Calculated properties

amorphous Al2O3 with 7.2×10¹⁴ OH/cm², reaction O-[C4H12NSi]* + MoO2Br2 → O-MoOBr2(O[C4H12NSi])* at a full inhibitor layer of bis(dimethylamino)dimethylsilane (bound by SiMe2(NMe2)2 + H* → SiC4H12N* + C2H7N; 1.8 per nm²), less one molecule per cell,, 10 Pa gas pressure, 1.11 nm² cell / transition-state theory on r²SCAN+rVV10 (remark: not checked against measurements; an unconfirmed saddle; one patch of a glass that a learned potential made; other bonds change too; the slab has a lower form; with estimated vibrations) / log10 of the pre-exponential factor for the reaction from the adsorbed state in s⁻¹ at 400 °C: 13.2 / lg(k/s⁻¹) for the reaction starting from the adsorbed state, 400 °C: 1.6
pristine Cu(111), reaction Hf(OiPr)4 → Hf(OiPr)3* + OiPr* (Hf(OiPr)4 = tetraisopropoxohafnium), 10 Pa gas pressure, 1.48 nm² cell / transition-state theory on r²SCAN+rVV10 (remark: this method missed its lab check on sticking probabilities) / log10 of the pre-exponential factor for the reaction from the adsorbed state in s⁻¹ at 250 °C: 11.8 / lg(k/s⁻¹) for the reaction starting from the adsorbed state, 250 °C: 6.6
amorphous SiO2 with 4.1×10¹⁴ OH/cm², reaction O-H* + Mo(PhEt)2 → O-Mo(PhEt)(PhEt·H)* (Mo(PhEt)2 = bis(ethylbenzene)molybdenum) at a full inhibitor layer of acetic acid (bound by AcOH + OH* → C2H3O2* + H2O; 3.4 per nm²), 10 Pa gas pressure, 1.45 nm² cell / transition-state theory on r²SCAN+rVV10 (remark: not checked against measurements; a spectator ligand has slipped on or left its metal; one patch of a glass that a learned potential made; the slab has a lower form; with estimated vibrations) / log10 of the pre-exponential factor for the reaction from the adsorbed state in s⁻¹ at 250 °C: 12.7 / lg(k/s⁻¹) for the reaction starting from the adsorbed state, 250 °C: -6.5
amorphous HfO2 with 6.7×10¹⁴ OH/cm², reaction O-[C3H7Cl2Si]* + HfCp(NMe2)3 → O-Hf(C5H5)(NMe2)2* + [C3H7Cl2Si]NMe2* (HfCp(NMe2)3 = (cyclopentadienyl)tris(dimethylamido)hafnium) at a full inhibitor layer of trichloro(propyl)silane (bound by Si(nPr)Cl3 + H* → SiC3H7Cl2* + HCl; 2.5 per nm²), less one molecule per cell,, 10 Pa gas pressure, 1.19 nm² cell / transition-state theory on r²SCAN+rVV10 (remark: not checked against measurements; one patch of a glass that a learned potential made; with estimated vibrations) / log10 of the pre-exponential factor for the reaction from the adsorbed state in s⁻¹ at 250 °C: 8.1 / lg(k/s⁻¹) for the reaction starting from the adsorbed state, 250 °C: -11.3
Si(100)-(2×1), with one H on each dimer atom, reaction Si-H* + Hf(NMe2)4 → Si-NMe2* + HfH(NMe2)3 (Hf(NMe2)4 = tetrakis(dimethylamido)hafnium) at a full inhibitor layer of butylphosphonic acid (bound by BuPO3H2 + H* → PC4H10O3* + H2; 5.1 per nm²), less one molecule per cell,, 1.18 nm² cell, gas at 10 Pa / transition-state theory on r²SCAN+rVV10 (remark: not checked against measurements; a structure isn't fully relaxed; a surface atom is drawn up, over an unknown barrier; from a constrained structure, not a true saddle; other bonds change too; with estimated vibrations) / log10 of the pre-exponential factor for the reaction from the adsorbed state in s⁻¹ at 250 °C: 9.2 / lg(k/s⁻¹) for the reaction starting from the adsorbed state, 250 °C: -34.0
pristine Mo(110), reaction ZnEt2 → ZnEt* + Et* (ZnEt2 = diethylzinc), 10 Pa gas pressure, 1.12 nm² cell / transition-state theory on r²SCAN+rVV10 (remark: this method missed its lab check on sticking probabilities; the saddle may be that of another motion) / log10 of the pre-exponential factor for the reaction from the adsorbed state in s⁻¹ at 250 °C: 12.5 / lg(k/s⁻¹) for the reaction starting from the adsorbed state, 250 °C: 12.3
disordered RuO2 adlayer on Ru(0001) with surface OH coverage of 3.8 per nm² (model of native RuOx on Ru), reaction O-H* + Hf(NMe2)4 → O-Hf(NMe2)3* + HNMe2 (Hf(NMe2)4 = tetrakis(dimethylamido)hafnium) at a full inhibitor layer of aniline (bound by aniline + OH* → C6H6N* + H2O; 3.8 per nm²), less one molecule per cell,, 10 Pa gas pressure, 1.57 nm² cell / transition-state theory on r²SCAN+rVV10 (remark: not checked against measurements; from a constrained structure, not a true saddle; its electronic state is in doubt; one patch of a glass that a learned potential made; the top may be a constrained point on the way into the layer; with estimated vibrations) / log10 of the pre-exponential factor for the reaction from the adsorbed state in s⁻¹ at 250 °C: 10.0 / lg(k/s⁻¹) for the reaction starting from the adsorbed state, 250 °C: 3.1
bare W(110), reaction [C3H8N]* + HfCp(NMe2)3 → NMe2* + [C3H8N]Hf(C5H5)(NMe2)2* (HfCp(NMe2)3 = (cyclopentadienyl)tris(dimethylamido)hafnium) at a full inhibitor layer of trimethylamine (bound by NMe3 → C3H8N* + ½ H2; 3.4 per nm²), 1.48 nm² cell, gas at 10 Pa / transition-state theory on r²SCAN+rVV10 (remark: not checked against measurements; from a constrained structure, not a true saddle; with estimated vibrations) / log10 of the pre-exponential factor for the reaction from the adsorbed state in s⁻¹ at 250 °C: 8.2 / lg(k/s⁻¹) for the reaction starting from the adsorbed state, 250 °C: -22.2
amorphous Si3N4 with 4.3 NH2 and 4.3 NH per nm², carrying the product of N-H* + RuCp2 → N-Ru(C5H5)* + CpH, reaction Ru(C5H5)* + H2 → RuH* + CpH, 10 Pa gas pressure, 1.16 nm² cell / transition-state theory on r²SCAN+rVV10 (remark: not checked against measurements; from a constrained structure, not a true saddle; its edge-sharing tetrahedra may be unusually reactive; one patch of a glass that a learned potential made; the reference surface relaxed to a lower form; the slab has a lower form; the surface rearranged as it relaxed; with estimated vibrations) / log10 of the pre-exponential factor for the reaction from the adsorbed state in s⁻¹ at 250 °C: 12.1 / lg(k/s⁻¹) for the reaction starting from the adsorbed state, 250 °C: 6.1
bare TiSi2 (C54) (001), reaction [C4H9S]* + Ru(tmm)(CO)3 → [C4H9S]Ru(tmm)(CO)2* + CO (Ru(tmm)(CO)3 = tricarbonyl(trimethylenemethane)ruthenium) at a full inhibitor layer of butanethiol (bound by BuSH → C4H9S* + H*; 5.1 per nm²), 10 Pa gas pressure, 1.57 nm² cell / transition-state theory on r²SCAN+rVV10 (remark: not checked against measurements; a structure isn't fully relaxed; from a constrained structure, not a true saddle; the slab has a lower form; with estimated vibrations) / log10 of the pre-exponential factor for the reaction from the adsorbed state in s⁻¹ at 250 °C: 11.4 / lg(k/s⁻¹) for the reaction starting from the adsorbed state, 250 °C: -33.4
pristine TiN(100), reaction Ru(tmm)(CO)3 → Ru(tmm)(CO)2* + CO* (Ru(tmm)(CO)3 = tricarbonyl(trimethylenemethane)ruthenium) at a full inhibitor layer of methanethiol (bound by MeSH → CH3S* + ½ H2; 6.2 per nm²), less one molecule per cell,, 10 Pa gas pressure, 1.78 nm² cell / transition-state theory on r²SCAN+rVV10 (remark: not checked against measurements; an unconfirmed saddle; other bonds change too; with estimated vibrations) / log10 of the pre-exponential factor for the reaction from the adsorbed state in s⁻¹ at 250 °C: 11.3 / lg(k/s⁻¹) for the reaction starting from the adsorbed state, 250 °C: -11.6
bare Ru(0001), reaction Hf(OtBu)4 → C16H35HfO4* + H* (by C-H scission; Hf(OtBu)4 = tetrakis(tert-butoxo)hafnium) at a full inhibitor layer of butylphosphonic acid (bound by BuPO3H2 → PC4H10O3* + ½ H2; 5.7 per nm²), 1.57 nm² cell, gas at 10 Pa / transition-state theory on r²SCAN+rVV10 (remark: not checked against measurements; a surface atom is drawn up, over an unknown barrier; from a constrained structure, not a true saddle; its electronic state is in doubt; the reference layer relaxed to a lower form; with estimated vibrations) / log10 of the pre-exponential factor for the reaction from the adsorbed state in s⁻¹ at 250 °C: 11.4 / lg(k/s⁻¹) for the reaction starting from the adsorbed state, 250 °C: -73.0
amorphous MoO3 with 4.1 OH per nm² (a model of molybdenum's native oxide), reaction Mo(NtBu)2(NMe2)2 → Mo(NtBu)2(NMe2)* + NMe2* (Mo(NtBu)2(NMe2)2 = bis(tert-butylimido)bis(dimethylamido)molybdenum), 1.46 nm² cell, gas at 10 Pa / transition-state theory on r²SCAN+rVV10 (remark: this method missed its lab check on sticking probabilities; an electron probably moves on adsorption; from a constrained structure, not a true saddle; one patch of a glass that a learned potential made; the adsorbed molecule is an ion; with estimated vibrations) / log10 of the pre-exponential factor for the reaction from the adsorbed state in s⁻¹ at 250 °C: 9.3 / lg(k/s⁻¹) for the reaction starting from the adsorbed state, 250 °C: 0.9
amorphous TiO2 with 4.1 OH per nm², reaction [C2H3O2]* + MoO2Cl2 → Cl* + [C2H3O2]MoO2Cl* at a full inhibitor layer of acetic acid (bound by AcOH + OH* → C2H3O2* + H2O; 4.1 per nm²), less one molecule per cell,, 1.46 nm² cell, gas at 10 Pa / transition-state theory on r²SCAN+rVV10 (remark: not checked against measurements; from a constrained structure, not a true saddle; one patch of a glass that a learned potential made; with estimated vibrations) / log10 of the pre-exponential factor for the reaction from the adsorbed state in s⁻¹ at 400 °C: 13.2 / lg(k/s⁻¹) for the reaction starting from the adsorbed state, 400 °C: 7.6